Simulation summary

Task: estimate the ωB97X-D3(BJ) result for an intermediate of the gas-phase protolysis TaI5 + HN(CH3)2 → Ta(N(CH3)2)I4 + HI (singlet state, with the old H-N and the new Ta-N as its only reacting bonds).
Answer: d(H–I) for the bond formed by the reaction 2.19 Å and bond order (Mayer) of the H–I bond formed on going from reactants to products 0.51

Task: estimate the r²SCAN on HSE06 geometries result for an O_N-Vac_B pair in cubic boron nitride in F-43m, cubic (charge 0, spin 1, about C3v symmetry, nucleus: O with 3 B at 1.53 Å, part of the defect, 2.8 Å from the atom with the most spin) (remark: in a test radical the isotropic part was over 25% off the all-electron value).
Answer: a_iso(¹⁷O) 2.84 MHz and axial component of the ¹⁷O hyperfine tensor, (A∥ − A_iso)/2 0.06 MHz

Task: estimate the RPBE on rescaled r²SCAN geometries result for a free-standing (001) nanofilm (thickness 2.98 nm) of orthorhombic titanium disilicide in Fddd, orthorhombic (a shortest and c longest, 14 atomic planes, 5.1 ordered F adatoms per nm² on the top side, I ∥ [100] at 300 K) (remark: not checked against measurements).
Answer: width-normalised ballistic conductance for a chemical potential shift of -0.2 eV 23.7 G₀/nm, width-normalised ballistic conductance for a chemical potential shift of -0.1 eV 22.3 G₀/nm, width-normalised ballistic conductance for a chemical potential shift of +0.1 eV 19.4 G₀/nm and width-normalised ballistic conductance for a chemical potential shift of +0.2 eV 18.9 G₀/nm

Task: estimate the r²SCAN result for monoclinic (P21/c) Hf0.5Zr0.5O2 where La occupies 12.5% of the cation sites and F occupies 6.25% of the anion sites (σ = 0, single SQS configuration, Hf14Zr14La4O60F4).
Answer: one third of the trace of the static dielectric tensor at fixed strain 20.2, lowest principal low-frequency permittivity at constant strain, electronic plus ionic 17.9, intermediate principal value of the clamped static dielectric tensor 20.0 and greatest principal value of the static relative permittivity tensor at zero strain change 22.8

Task: estimate the TASK result for a Si vacancy with added 2 H near the interface of SiO2 on the polar faces of 4H-SiC (0.7 Å into the 4H-SiC from interface 1, the Si face, (0001), of 4H-SiC against SiO2) (remark: one site in one model; one charge is only metastable; the passivant doesn't stay bonded at the defect; the defect moves or rebonds away from this site; includes a wider rearrangement of the stack; its depth differs with its charge; the same calculation in HSE06 missed its lab check).
Answer: position of the +4/+3 charge transition level relative to the valence-band maximum of 4H-SiC -0.06 eV

Q: What does r²SCAN give for a Zn atom (bonded to 4 O; to 5 O without the defect; 3.36 Å from the defect) at an O vacancy holding one H (charge -1; as H on metal; the missing O was bonded to 4 Zn; nearest metals Zn at 1.8 Å, Zn at 1.8 Å, Zn at 2.0 Å, Zn at 2.2 Å and Ga at 3.1 Å) in amorphous oxide of Ga and Zn in the atomic ratio 1:2 (remark: not checked against measurements; a learned potential made the glass; it may ionize in a larger cell; metals trap two of the electrons, and in HSE06 such forms are almost never as stable as charge +1; without the cell's charged background, about 0.2 eV higher per unit of positive charge; with the core hole its sign may differ)?
A: The initial-state ΔBE(Zn 1s) vs. the Zn mean in the defect-free film is 0.63 eV and the ΔE_B(Zn 1s, initial state) with respect to the same site in the defect-free cell is 0.21 eV.

Q: What does RPBE give for V at the Ru(0001)/TiN(111) coincidence interface with Ti-terminated TiN (one solute per 1.01 nm² of interface, lattice-matched at 16:13 surface cells with a 13.9° twist, mismatch strain of 0.3% and 0.3% taken up by TiN) (remark: the same calculation in r2SCAN missed its lab check; an idealized interface, with no sites tried inside the TiN; the conductor would break within itself first)?
A: The Rice-Wang ΔW_sep per solute, solute retained on the cleaved TiN surface (< 0 embrittling) is 1.69 eV.

Task: estimate the r²SCAN+rVV10 result for the band of the bend of CH bonded to two C and Hf (the 4th highest in wavenumber of 5 such; 2 modes per cell) at the reacting site after the step O-Hf(C5H5)(NMe2)(OH)* + H2O → O-Hf(C5H5)(OH)2* + HNMe2 (earlier: HfCp(NMe2)3 binds at O-H and loses NMe2 as HNMe2, then H2O replaces the grafted group's NMe2 with OH, releasing HNMe2) on OH-terminated α-cristobalite SiO2(101) with 4.9 single Si-OH groups per nm² (cell area 1.6 nm²) (remark: such values missed their lab check in r2SCAN+rVV10; the product may have lower forms).
Answer: intensity-weighted average harmonic wavenumber 912 cm⁻¹ and harmonic frequency with H replaced by D 737 cm⁻¹

Q: What does r²SCAN give for Ge_Zn in zinc blende ZnSe in F-43m, cubic (ground-state structure at each charge state q) (remark: not checked against measurements)?
A: The transition level ε(2+/+) measured from the VBM is 0.65 eV, the rate of change with pressure of E_T − E_V for the (+2/+1) level is 0 meV/GPa and the pressure coefficient of the depth of the (+2/+1) charge transition level below the conduction band edge is 66 meV/GPa.

Task: estimate the ωB97X-D3(BJ) result for the gas-phase ligand-exchange reaction HfH3Cl + SiH4 → HfH4 + SiH3Cl.
Answer: r_Hf–H (new bond in product 1) 1.85 Å, Mayer bond order of the new Hf-H bond in the first product 0.96, charge on Hf in the first product from Hirshfeld population analysis 0.76 e, length of the newly formed Si–Cl bond in the second product 2.05 Å, MBO of the newly formed Si–Cl bond in product 2 1.13 and net charge on Si in the second product from Hirshfeld population analysis 0.34 e

Q: What does r²SCAN on r²SCAN+rVV10 geometries give for a Si atom (in Cl3Si; bonded to 3 Cl, and to As of the surface) of the adsorbed product of the step Si2Cl6 → SiCl3* + SiCl3* (SiCl3 = trichlorosilyl) on pristine GaAs (110) facet (adsorbed at a surface density of 0.74 × 10¹⁴ per cm²) (remark: the product may have lower forms)?
A: The Bader atomic charge q(Si) in the electronic ground state is 2.40 e, the q_Bader(Si) with the core hole (hole charge included) is 1.58 e and the number of electrons gained by the adsorbate on core-hole formation from Bader analysis, which overestimates the charge transfer is 0.80.

Task: estimate the GGA-PBEsol result for interstitial Pt diffusion in m-zirconia (path: the lowest for long-range travel along one line, charge +2) (remark: a rival form or path lies close; not checked against measurements).
Answer: pressure derivative of the migration barrier, dE_m/dP 5.3 Å3, strain derivative of the migration barrier for biaxial strain in the (001) plane (tensile positive) -17 meV/% and slope of the hopping barrier versus tensile strain for uniaxial loading along [100] 110 meV/%

Task: estimate the r²SCAN molecular dynamics result for the recoil ejection of AlCl from the surface of (100)-oriented aluminum with 6.3 × 10¹⁴ chlorine atoms/cm² added to its bare surface (kick along the outward normal to the group fragment of 1 Al and 1 Cl as a whole with ligands that it shared with its neighbours, which has 7 Al-Al and 1 Cl-Al bonds to the surface and whose Al lies 5.03 Å below the highest atom, 1.27 nm² cell at 0 K) (remark: this method missed its lab check on differences between elements' cohesive energies; the threshold for a recoil of one of its atoms alone could be quite different).
Answer: minimum recoil kinetic energy needed to escape the surface 4.81 eV and E_th(recoil)/E_removal(frozen atoms) 1.17

Task: estimate the PBEsol on HSE06 geometries result for Cu_Hf in hafnon (hafnium silicate) (charge +1, spin 2, about C1 symmetry, nucleus: Cu with 5 O at 1.93 to 2.06 Å, part of the defect and with the most spin) (remark: transition-metal guests' couplings missed their lab check; a lower, rearranged state exists; the orbital term is left out, and may be large).
Answer: axial hyperfine parameter b of copper-63 (A∥ = a_iso + 2b) 4.58 MHz

Task: estimate the r²SCAN+rVV10 on rev-vdW-DF2 geometries result for an ordered monolayer of the amine C6H7N (R-NH2 → RNH2*, R = phenyl) on bare Ta(110) (remark: this kind of calculation missed its lab check; at one density or more, not every molecule is bonded to the surface; at one density or more, a ring has leant over, and binds through its carbons).
Answer: molecular areal density of lowest energy per molecule (candidates 3.72, 4.35 and 5.21) 3.72 molecules/nm²

Q: What does GGA-PBEsol give for cation–anion co-doped tetragonal ZrO2 (P42/nmc) with Y on 3.12% of cation sites and Cl on 1.56% of anion sites (σ = 0, single SQS configuration, Zr31YO63Cl) (remark: the same calculation in r2SCAN+rVV10 missed its lab check; the tetragonal cell is distorted, and is tetragonal only on average; the cell is held, and may deform if free)?
A: The one third of the trace of the static dielectric tensor at fixed strain is 53.0, the lowest principal low-frequency permittivity at constant strain, electronic plus ionic is 20.8, the intermediate principal value of the clamped static dielectric tensor is 67.4 and the greatest principal value of the static relative permittivity tensor at zero strain change is 70.8.

Q: What does DD-r²SCAN give for Au_Cd in sphalerite-type cadmium telluride (overall spin moment 1 μB when the defect charge is 0, 0 μB when it is -1) (remark: such values missed their lab check)?
A: The photoluminescence linewidth at 0 K for recombination of a conduction-band electron with the defect in charge state 0 is 0.10 eV and the emission linewidth at 0 K for hole capture by the -1 charge state is 0.09 eV.

Q: What does HSE06-D3(BJ)//r²SCAN+rVV10 give for the reaction BH2* → BH* + H* (decomposition of an adsorbed fragment; the group's H moves to a surface Ge atom that is two bonds from its site, and its B atom bonds to a surface Ge atom that is bonded to its site) at the two atoms of one dimer (Ge-BH2 and Ge-H) on otherwise clean Ge(001) surface in its 2×1 reconstruction under −3.0% in-plane strain (2.41 nm² surface cell) (remark: not checked against measurements; the surface rearranged as it relaxed)?
A: The reaction energy to the product, at the best site found is -0.18 eV.

Q: What does r²SCAN give for a regular Ga-O bond near the interface of SiO2 on the polar faces of GaN (0.0 Å into the GaN from interface 1, the Ga face, (0001), of GaN against SiO2, total charge 0, reaction: Ga-O + H2O → Ga-OH + H-O) (remark: one path at one site in one model; not checked against measurements)?
A: The ΔE‡ (forward) is 0.13 eV.

Task: estimate the r²SCAN result for interstitial H near the interfaces of the Hf0.5Zr0.5O2/SiO2/Si(001) structure (3.1 Å into the amorphous Hf0.5Zr0.5O2 from interface 2, the first interface of SiO2 with Hf0.5Zr0.5O2, bonded to 1 O at charge +1, bonded to 2 Hf + 1 Zr at charge -1, Fermi level at the VBM of Si, against H2 molecules) (remark: one site in one model; not checked against measurements).
Answer: formation energy (q = +1) -0.34 eV and formation energy (q = -1) 1.14 eV

Task: estimate the r²SCAN result for an O vacancy with added NH near the interface of SiO2 on Si(001) (model 2) (1.4 Å into the a-SiO2 from interface 1) (remark: one site in one model; shallow levels aren't counted).
Answer: stable charge q for E_V ≤ E_F ≤ E_C of Si 0.00 e

Task: estimate the HISS result for C on Si's site next to Pt on Si's site in diamond cubic Si in Fd-3m (net spin 0 μB at charge 0 and 1 μB at charge -1) (remark: such values missed their lab check).
Answer: reorganisation energy λ for q = 0, starting at the q = -1 equilibrium geometry 0.12 eV, Huang–Rhys factor in charge state 0, starting from the geometry of charge state -1 5.5, effective vibrational energy ħΩ of the charge 0 state along the 0/-1 configuration coordinate 23 meV, reorganisation energy λ for q = -1, starting at the q = 0 equilibrium geometry 0.12 eV, Huang–Rhys factor in charge state -1, starting from the geometry of charge state 0 5.4 and effective vibrational energy ħΩ of the charge -1 state along the 0/-1 configuration coordinate 23 meV

Q: What does GGA-PBEsol give for the band of the Si-N stretch of NH2 bonded to Si (mixed with the motion of the slab's own bonds; 3 modes per cell) at the reacting site after the step N-H* + SiMe3(NMe2) → N-SiMe2(NMe2)* + CH4 on β-Si3N4(0001) with NH2 and NH coverages of 6.0 and 6.0 nm⁻² (cell area 1.5 nm²) (remark: such values missed their lab check in r2SCAN+rVV10; the product may have lower forms)?
A: The intensity-weighted average harmonic wavenumber is 834 cm⁻¹.

Q: What does HSE06 at r²SCAN's lattice give for a vacancy of Si next to interstitial F in 4H-SiC in P63mc (4H polytype, charge -1, Cs symmetry) (remark: the ground state's spin is unsure)?
A: The F–C bond length at the defect is 1.419 Å.

Q: What does r²SCAN molecular dynamics give for one impact of a neutral 35 eV Ar atom on adsorbate-free TiN(100) (impinging along the normal, 0.1 Å from the highest Ti atom, its line 0.10 Å from an Ti 0.2 Å down and 0.10 Å from an N 2.2 Å down, 0 K slab, depth counted downward from the host's highest atom, negative above it) (remark: one trajectory, not a mean)?
A: The projectile nearest-neighbour distance after 1 fs is 4.25 Å, the projectile nearest-neighbour distance after 6 fs is 3.60 Å, the projectile nearest-neighbour distance after 11 fs is 2.95 Å, the projectile nearest-neighbour distance after 16 fs is 2.30 Å, the projectile nearest-neighbour distance after 21.2 fs is 1.67 Å and the projectile nearest-neighbour distance after 25.1 fs is 1.43 Å.

Q: What does r²SCAN ΔSCF on r²SCAN+rVV10 geometries give for a surface Pd atom (bonded to 9 Pd, and to C of the adsorbate; 0.2 Å above the adsorbate-free surface's top heavy atom; one of 2 alike) beside reacted AlEt3 (split into C2H5Al (on Pd) and 2 × C2H5 (on Pd)) on clean Pd(111) (adsorbed at a surface density of 0.95 × 10¹⁴ per cm²) (remark: its lab check passed, but had no case like this; other products may be lower)?
A: The BE(Pd 3d5/2) relative to the Fermi edge with single-line experimental calibration is 335.94 eV, the palladium 3d5/2 core-electron binding energy shift (ΔCEBE) from the same level in the substrate is 0.85 eV, the ΔBE_initial(Pd 3d5/2) vs. substrate peak is 0.31 eV and the final-state term of ΔE_B(Pd 3d5/2) relative to the substrate peak is 0.54 eV.

Q: What does r²SCAN give for Os_Ti in rutile titanium dioxide (overall spin moment 2 μB when the defect charge is 0, 1 μB when it is -1) (remark: depends on the cell's size; the host also self-traps holes; such barriers missed their lab check, and real ones can be far lower)?
A: The classical activation energy for hole capture at charge -1, from the CC diagram is 1.02 eV.

Task: estimate the r²SCAN result for an O atom (bonded to 3 In and 1 Ga; to 2 In and 1 Ga without the defect; 3.01 Å from the defect) at an O vacancy holding two H (charge 0; as two H on metals; the missing O was bonded to 2 In and 2 Ga; nearest metals Ga at 2.0 Å, Ga at 2.0 Å, In at 2.6 Å, In at 2.6 Å and Ga at 3.5 Å) in amorphous oxide of In and Ga in the atomic ratio 2:1 (remark: not checked against measurements; a learned potential made the glass; with the core hole its sign may differ).
Answer: initial-state ΔBE(O 1s) vs. the O mean in the defect-free film 0.45 eV and ΔE_B(O 1s, initial state) with respect to the same site in the defect-free cell 0.07 eV

Task: estimate the r²SCAN ΔSCF on r²SCAN+rVV10 geometries result for a surface Al atom (bonded to 3 N, and to F of the adsorbate; 0.1 Å above the adsorbate-free surface's top heavy atom; one of 3 alike) beside reacted hexafluorobutadiene (split into 3 × F (on Al) and C4F3 (on Al and N)) on pristine AlN (10-10) facet (adsorbed at a surface density of 1.08 × 10¹⁴ per cm²) (remark: its lab check passed, but had no case like this; its calibration, in a metal, may not carry over; other products may be lower).
Answer: BE(Al 2p3/2) relative to E_vac of the surface prior to adsorption (single-line experimental calibration) 78.07 eV

Task: estimate the r²SCAN result for cubic zirconium nitride in Fm-3m, cubic (relaxed [111] tensile loading at a fixed hydrostatic pressure of 8 GPa, with the pressurized crystal as the stress and strain reference) (remark: past the first instability in r2SCAN).
Answer: stiffness of the softest long-wavelength acoustic mode at a tensile strain of 22.5% -3.1 GPa, stiffness of the softest long-wavelength acoustic mode at a tensile strain of 25% -30.1 GPa and stiffness of the softest long-wavelength acoustic mode at a tensile strain of 37.5% -127.0 GPa

Q: What does PBEsol on r²SCAN+rVV10 geometries give for a shorted capacitor of polar (Pca21) ZrO2 (001) between Mo(110) electrodes (8 cation planes thick, bcc Mo strained to fit the film, abrupt single-domain model, polarization counted from cubic fluorite, with 1 O added for each outermost cation at its top interface, polarized away from the top interface) (remark: not checked against measurements; an energy is sensitive to the k-mesh; includes any change in the interface's reconstruction)?
A: The uncorrected reaction energy for adding oxygen to the stoichiometric interface from O2 at 0 K is -3.75 eV per O added.

Q: What does r²SCAN-D4//ωB97X-D3(BJ) give for the gas-phase dissociative ionization e⁻ + Te(tBu)Cl → Te(tBu)⁺ + Cl + 2 e⁻ (remark: not checked against measurements)?
A: The 0 K thermochemical threshold energy is 10.62 eV.